Computed values

Compound; Space group; System; Theory; Remark; Result
GaAs; -; Ga–N complex (Ga_As–N_As), charge -2, Cs symmetry, local vibrational mode: the 3rd highest of 3; r²SCAN; -; change in harmonic vibrational frequency on ¹⁵N labelling of the ¹⁴N atom of the defect -13.0 1/cm
V_O defect in the interface region of a-ZrO2 on a-SiO2; -; 5.6 Å deep in the a-SiO2 layer measured from interface 2, bonded to 2 Si; TASK; "one site in one model; a metastable level in HSE06; includes a wider rearrangement of the stack; the same calculation in HSE06 missed its lab check"; E(+1/0) − EV, with EV of amorphous ZrO2 2.18 eV
adsorbate layer of CN on NiAl(100) with Al termination; -; 1.0 nm² of surface per periodic cell; rev-vdW-DF2; -; "WF at 1.0 per nm² 4.33 eV; mean net charge per adsorbate from Bader analysis, coverage 1.0 per nm² -2.53 e; WF at 3.0 per nm² 4.69 eV; mean net charge per adsorbate from Bader analysis, coverage 3.0 per nm² -2.47 e; WF at 4.0 per nm² 4.93 eV; mean net charge per adsorbate from Bader analysis, coverage 4.0 per nm² -1.82 e"
gas-phase abstraction Rh(MeCp)(chd) + F → Rh(cyclo[CH2CHCHCHCHCH])(MeCp) + HF; -; chd: 1,3-cyclohexadiene; transition-state theory with Eckart tunneling on r2SCAN-D4//ωB97X-D3(BJ); "not checked against measurements; in ωB97M-V at 300 °C it's limited by collisions, so only an upper bound; overstated, as the saddle lies below the reactants"; "log10(k∞/cm³ molecule⁻¹ s⁻¹) at 100 °C -9.3; log10(k∞/cm³ molecule⁻¹ s⁻¹) at 200 °C -9.2; log10(k∞/cm³ molecule⁻¹ s⁻¹) at 300 °C -9.2; log10(k∞/cm³ molecule⁻¹ s⁻¹) at 400 °C -9.2"
ZrN; Fm-3m; dissolved Mg, rich limits set by the pure elements or spontaneous vacancies, ignoring other compounds; r²SCAN; this method missed its lab check; "equilibrium activation energy for diffusion by the Zr vacancy mechanism, relative to its most stable site (Zr-rich limit) 6.31 eV; equilibrium activation energy Q for diffusion via Zr vacancies in the N-rich limit, measured from its lowest-energy site 4.09 eV"
SiH3N(CH3)2* → N(CH3)2* + SiH3* on tetragonal MoSi2(112) (Si-terminated) with 6.5 Br/nm² preadsorbed; -; 1.24 nm² of surface per periodic cell; harmonic transition-state theory on r2SCAN+rVV10//rev-vdW-DF2; "the same calculation in rev-vdW-DF2 missed its lab check on clean surfaces' barriers; the layer has a lower arrangement that the search missed; the barrier may be too high, as the path starts above the reactants' lowest state; the surface itself rearranges; may be too fast, as any rise to the separated fragments isn't counted"; base-10 logarithm of the reaction probability per incident gas molecule at 300 °C, if not blocked by the layer -19.2
pristine (0001) facet of Co; -; ordered monolayer of the thiol C11H22S (R-SH → RS* + ½ H2, R = undec-10-enyl), 3.81 × 10¹⁴ molecules/cm², 1 per cell; rev-vdW-DF2; "not checked against measurements; uncertain by about 0.2 μB"; adsorbate-induced shift in the spin moment of the FM slab -0.6 μB per molecule
MeOH adsorbed on hydroxylated tetragonal SrTiO3(001), SrO-ended, with 3.3 OH that bridge two Sr and 3.3 lattice OH per nm²; -; intact molecule, surface coverage 0.83 nm^-2; r2SCAN+rVV10; "the real surface's reconstruction is left out; the surface is metastable, as it has a lower form"; "adsorption-induced deformation energy of the surface 0.22 eV; distortion energy of the adsorbate, E_dist,ads 0.06 eV; interaction energy of the deformed adsorbate and surface -1.37 eV; ΔEc,nl on adsorption (nonlocal dispersion term) -0.19 eV; adsorption-induced change in zero-point energy 0.05 eV; highest adsorbate harmonic frequency 3106 1/cm"
Zr; P63/mmc; dissolved K; RPBE on r2SCAN geometries; the same calculation in r2SCAN missed its lab check on differences between solutes; equilibrium vacancy-mechanism diffusion activation energy Q, measured from its lowest-energy site 2.40 eV
homogeneous gas reaction in which SiHCl2CH2CH3 and Zn(C2H5)2 swap ligands to yield SiCl2(CH2CH3)2 and ZnH(C2H5); -; -; r2SCAN-D4//ωB97X-D3(BJ); not checked against measurements; enthalpy of activation at 298 K (singlet pathway, from separated reactants) 96.3 kJ mol⁻¹
CO adsorbed on Al/Co-terminated CoAl(110) precovered with 6.6 Al(CH3) per nm²; -; 0.91 nm² cell; r2SCAN+rVV10//rev-vdW-DF2; "the same calculation in rev-vdW-DF2 missed its lab check on clean surfaces; the slab's lower magnetic state isn't used"; "adsorption energy E_ads (negative = bound) -2.12 eV; adsorption energy difference from the bare surface (positive if weaker) 0.41 eV"
Al2Pt; Fm-3m; Ni incorporated on the Al sublattice (Ni_Al); optB86b-vdW on r2SCAN geometries; not checked against measurements; Ni impurity formation energy, referenced to bulk Ni and bulk Al 1.39 eV
clean alpha-Al2O3 (0001); -; ordered monolayer of the phosphonic acid C6H2F5O3P (R-PO(OH)2 → RPO3H* + H*, R = pentafluorophenyl, H* on a surface anion), 2.04 × 10¹⁴ molecules/cm², 2 per cell; BEEF-vdW on rev-vdW-DF2 geometries; "this kind of calculation missed its lab check; such changes were mostly too negative; protons moved, so the layer isn't quite the equation's product; includes a rearrangement of the surface"; ΔWF upon coating (vacuum-level offset, band bending not included) 1.17 eV
pristine nickel (111) substrate; -; "surface Ni atom (bonded to 9 Ni, and to Zn of the adsorbate; level with the adsorbate-free surface's top heavy atom; one of 3 alike) beside the adsorbed product of the step ZnEt2 → ZnEt* + Et*, at a coverage of 1.20/nm²"; r2SCAN on r2SCAN+rVV10 geometries; the product may have lower forms; "Bader atomic charge q(Ni) in the electronic ground state -0.11 e; final-state Bader charge of Ni, including the core-hole charge 0.08 e; ground-state local spin moment of Ni 0.60 μ_B; site-resolved Ni spin moment after core-hole creation -0.04 μ_B"
bixbyite-structured Y2O3 (111) surface without adsorbates; -; etch step PF3(g) → F (on 3 Y) + PF2 (on 1 O and 1 Y) (PF3 breaking its P-F bond), computational cell spanning 1.94 nm² in the surface plane; r2SCAN+rVV10; -; ZPE correction to the reaction energy (separated reactants → product) 0.02 eV
Al2SbAs; P-4m2; Ni interstitial (Ni_i), atomically ordered alloy; r2SCAN+rVV10 with HSE06 band edges; "a lower state may be missing; spin-orbit coupling matters here, and is left out; less sure for a partly filled d or f shell"; "(+1/0) thermodynamic transition level above the valence band edge 0.31 eV; (+1/0) thermodynamic transition level below the conduction band edge 1.02 eV"
an SnS-type monolayer of PbTe; -; in a form with no polar shift, on the polar form's lattice; LDA; "not checked against measurements; it has no polar well"; energy measured from that of the polar phase 0.00 meV per 4-atom cell
hydroxylated m-HfO2(-111) with 2.3 terminal OH, 2.3 bridging OH and 2.3 H2O per nm²; -; "surface Hf atom (bonded to 6 O, and to Cl of the adsorbate; 1.9 Å below the adsorbate-free surface's top heavy atom; one of 2 alike) beside reacted Si2Cl6 (split into Cl4Si2 (on O) and 2 × Cl (on Hf)), at a coverage of 0.76/nm²"; r2SCAN ΔSCF on r2SCAN+rVV10 geometries; "its lab check passed, but had no case like this; other products may be lower; less sure for a transition metal in a compound"; "Hf 4f7/2 binding energy shift relative to the substrate peak 0.09 eV; initial-state contribution to the Hf 4f7/2 core-level shift relative to the substrate peak 0.03 eV; Hf 4f7/2 core-level shift from the substrate line (final-state part only) 0.06 eV"
amorphous Ta2O5 bearing 4.7 OH groups per square nanometer; -; "Ti atom (in Cl3Ti; bonded to 3 Cl, and to 3 O of the surface) of the adsorbed product of the step O-H* + TiCl4 → O-TiCl3* + HCl, at a coverage of 0.79/nm²"; PBEsol ΔSCF on r2SCAN+rVV10 geometries; "not checked against measurements; one small patch, and a learned potential made the glass; the surface is metastable, as it has a lower form; the product may have lower forms; less sure, as electrons probably drifted into a level that the hole pulls down; less sure for a transition metal in a compound"; Ti 2p3/2 core-level shift with respect to Ti bound to 4 Cl atoms in gaseous TiCl4 -2.16 eV
a shorted capacitor of polar (Pca21) ZrO2 (001) between Mo(110) electrodes; -; 8 cation planes thick, bcc Mo strained to fit the film, abrupt single-domain model, polarization counted from cubic fluorite, with 1/2 O added and 1/2 H added for each outermost cation at its top interface, at the top electrode; PBEsol on r2SCAN+rVV10 geometries; "the same calculation in r2SCAN+rVV10 missed its lab check; includes any change in the interface's bonding"; Φn(P away from electrode) − Φn(P toward electrode) -0.10 eV
reaction SiCH3* + H* → CH4* + Si* on Sc/Si-terminated ScSi(010) (axes c < a < b); -; -; harmonic transition-state theory on RPBE//rev-vdW-DF2; only an estimate, as no saddle converged; "log10 of the forward reaction rate per site in s⁻¹ at unit coverages and 200 °C 1.9; log10 of the forward reaction rate per site in s⁻¹ at unit coverages and 300 °C 3.9; log10 of the forward reaction rate per site in s⁻¹ at unit coverages and 400 °C 5.3; common logarithm of the rate constant of the back reaction in s⁻¹ per site, at 300 °C and unit coverages -2.0"
amorphous In-Ga-Zn oxide (In:Ga:Zn = 1:3:2); -; Zn atom (bonded to 5 O at 1.96 to 2.20 Å), defect-free, quenched sample 8; r2SCAN with semicore states; "such values missed their lab check; a learned potential made the glass"; ⁶⁷Zn quadrupolar coupling constant C_Q -6.0 MHz
Ga,V-codoped polar orthorhombic ZrO2 (Pca2₁) with 9.38% Ga and 9.38% V on the cation sites; -; fully relaxed, one Zr26Ga3V3O64 special quasirandom structure (SQS), single-domain, x_1 along the long axis and x_3 along P, with P referenced to fluorite; r2SCAN+rVV10; the polar phase is strongly distorted; "clamped-ion piezoelectric coefficient e33 0.50 C m⁻²; e33, ionic part -1.57 C m⁻²; clamped-ion elastic stiffness C33 434 GPa"
AlN; -; Fe interstitial (Fe_i), q = +3, 1 unpaired spin, defect density 1e20 cm⁻³, RTA at 300 K without phonon-carrier scattering; r2SCAN + T-matrix and Boltzmann transport; "this method missed its lab check on dopants that give free carriers; the defect's scattering is probably a little low; leaves out scattering by the defect's spin or reorientation"; "frequency below which phonons contribute 50% of κL 3.2 THz; MFP below which phonons contribute 50% of the lattice thermal conductivity 600 nm"